Task: estimate the HSE06-D3(BJ)//r2SCAN+rVV10 result for MoCl5 adsorbed on a-SiO2 with an OH site density of 4.1 sites/nm² (1.45 nm² cell) (remark: not checked against measurements; one patch of a glass that a learned potential made; the slab has a lower form).
Answer: molecular adsorption energy (negative if bound) -1.15 eV